| Crystal | Functional | Remark | Reaction energy (each species adsorbed separately) [eV] |
|---|---|---|---|
| decomposition of surface-bound CH3CCH to surface-bound CH3CC and hydrogen adatom on Mo(321) | optB88-vdW//rev-vdW-DF2 | not checked against measurements | -0.29 |